First-principles data

harmonic transition-state theory on optB88-vdW//rev-vdW-DF2 predicts that the reaction Rh(CH2CHCHCH2)(Cp)* → Rh(cyclo[CCHCHCHCH])(CH2CHCHCH2)* + H* on Rh(211) precovered with 1.7 (Cp) per nm² (1.78 nm² cell) (remark: the same calculation in rev-vdW-DF2 missed its lab check on clean surfaces' barriers; the layer rearranges into a higher form than its reference, and a lower one may exist; the search may have missed a lower arrangement of the layer; may be too fast, as any rise to the separated fragments isn't counted) has a log₁₀ of the forward rate constant kf (s⁻¹) at 200 °C of 7.9, a log₁₀ of the forward rate constant kf (s⁻¹) at 300 °C of 8.8, a log₁₀ of the forward rate constant kf (s⁻¹) at 400 °C of 9.4 and a common logarithm of the reaction probability per surface collision from the gas phase at 300 °C, layer blocking not included of 0.0.
r2SCAN+rVV10 gives a surface N atom (bonded to 5 Ti, and to Zr of the adsorbate; 0.1 Å above the adsorbate-free surface's top heavy atom) beside the adsorbed product of the step ZrCp(NMe2)3 → Zr(C5H5)(NMe2)2* + NMe2* on clean (100)-oriented TiN surface (coverage 0.86 per nm²) (remark: the program warned about the relaxation's electronic state; the product may have lower forms) a shortest N-Ti bond distance of 2.09 Å, a N-Ti bond length (max) of 2.19 Å and an interatomic distance of the N-Zr bond (substrate to adsorbate) of 2.17 Å.
PBEsol ΔSCF on HSE06 geometries predicts that a Ge atom (bonded to 1 F at 1.72 Å, 1 O at 1.85 Å and 2 Ge at 2.46 to 2.50 Å; bonded to the added F; 0.6 Å into the Ge from the interface) at a Ge dangling bond (backed by two Ge and one O) with added F (charge 0; 0.2 Å into the amorphous HfO2 from the interface) in a stack of HfO2 on (001) germanium (remark: atoms' shifts narrowly missed their lab check; one small model of the interface) has a ΔBE(Ge 2p) vs. the interior mean of defect-free Ge of 1.18 eV, a ΔE_init(Ge 2p) relative to the mean binding energy inside the defect-free Ge of 0.60 eV and a final-state component of the Ge 2p CLS (vs. defect-free Ge interior average) of 0.58 eV.
optB86b-vdW predicts that parallel bilayer GaSe sliding from the AbbA BccB to the AbbA CaaC configuration (under a vertical pressure of 1 GPa, sites lettered from the bottom, anions in capitals) (remark: not checked against measurements; sensitive to the choice of valence shells) has an interlayer slip barrier of 23.60 meV per unit cell, an areal sliding energy barrier of 1.914 meV Å⁻² and a maximum interfacial shear stress between the sliding layers of 441 MPa.
r2SCAN-D4/SMD//B3LYP-D4 predicts that HF2⁻ attack on a SiF3-OSi(OH)3 cluster representing SiO2 with Si–O bond rupture in aqueous medium (4 further explicit waters, etchant at 1 mol/L, associative path) (remark: this method missed its lab check; the change with temperature is unreliable) has a common logarithm of the transition-state theory (TST) rate per bond per second in 1 molar etchant at 80 °C of 9.5.
G₀W₀@r2SCAN + r2SCAN+rVV10 relaxation energies gives the Au_As defect in monoclinic arsenic(III) selenide (P21/c) (on the 4e site with 3 Se neighbours at a mean 2.43 Å) (remark: spin-orbit coupling matters here, and is left out; less sure for a partly filled d or f shell; not converged with the cell's size; not checked against measurements) a transition level ε(2-/-) measured from the VBM of 1.55 eV.
harmonic transition-state theory on r2SCAN+rVV10//rev-vdW-DF2 predicts that the elementary step Ir(hfac)(CO)2* → Ir(CF3C(O)CC(CF3)O)(CO)2* + H* on Al-precovered Ir(211) (4.4 Al/nm²) (1.82 nm² cell, hfac: hexafluoroacetylacetonate) (remark: the same calculation in rev-vdW-DF2 missed its lab check on clean surfaces' barriers; the barrier may be too high, as the path starts above the reactants' lowest state; may be too fast, as any rise to the separated fragments isn't counted) has a common logarithm of the reaction probability per molecule striking the surface from the gas at 300 °C of 0.0.
r2SCAN meta-GGA predicts that an O atom (bonded to 4 In; 2.83 Å from the defect) at an O vacancy (charge +2; the missing O was bonded to 4 In; nearest metals In at 2.2 Å, In at 2.4 Å, In at 2.6 Å, In at 2.7 Å and In at 3.5 Å) in amorphous In-Ga oxide (In:Ga = 2:1) (remark: such values missed their lab check; a learned potential made the glass) has a ¹⁷O QCC (C_Q) of 2.71 MHz and a quadrupolar asymmetry parameter ηQ of 0.66.
HSE06 on r2SCAN geometries predicts that an In atom (bonded to 5 O; to 6 O without the defect; 3.36 Å from the defect) at an O vacancy holding two H (charge 0; as two H on metals; the missing O was bonded to 2 In and 2 Ga; nearest metals Ga at 1.8 Å, In at 2.3 Å, Ga at 2.5 Å, In at 2.6 Å and Ga at 3.5 Å) in a-InGaO (In:Ga = 3:1) (remark: such values missed their lab check, which had only other elements; a learned potential made the glass) has a quadrupole coupling constant C_Q of ¹¹⁵In of 291 MHz.
CCSD(T)//ωB97X-D3(BJ) predicts that the homogeneous gas reaction Al(C2H5)3 + NH2 → Al(CH3CH)(C2H5)2 + NH3 (abstraction route) has a ΔH of reaction at 298 K of -60.6 kJ/mol.
r2SCAN molecular dynamics predicts that the recoil ejection of CuCl from the surface of clean Cu(111) + 6.1 Cl/nm² (kick along the outward normal to the group CuCl as a whole with ligands that it shared with its neighbours, which has 9 Cu-Cu and 2 Cl-Cu bonds to the surface and whose Cu lies 1.86 Å below the highest atom, 0.66 nm² cell at 0 K, one trajectory after a recoil of 6.766 eV) has a force on CuCl at 125.63 fs (positive back toward the surface) of 0.71 eV/Å, a force on CuCl at 147.58 fs (positive back toward the surface) of 0.86 eV/Å, a force on CuCl at 176.81 fs (positive back toward the surface) of 0.98 eV/Å, a force on CuCl at 203.26 fs (positive back toward the surface) of 1.12 eV/Å, a force on CuCl at 243.45 fs (positive back toward the surface) of 0.54 eV/Å and a force on CuCl at 292.35 fs (positive back toward the surface) of 0.19 eV/Å.
rev-vdW-DF2 with spin-orbit coupling gives a bilayer of GaSe-type GaInS2 (S-Ga-In-S from the bottom) on HfSe2 in AbC BccB stacking (sites lettered from the bottom, anions in capitals, strained to a common lattice) (remark: not checked against measurements) an energy of the valence band top at the Gamma point measured from the vacuum level above of -5.833 eV, a layer-projected weight of the valence band maximum (VBM) on layer 1 from the bottom of 100 %, a layer-projected weight of the valence band maximum (VBM) on layer 2 from the bottom of 0.00 %, an energy of the conduction band bottom at M with the top-side vacuum level set to zero of -5.529 eV, a CBM weight on layer 1 from the bottom of 99 % and a CBM weight on layer 2 from the bottom of 1 %.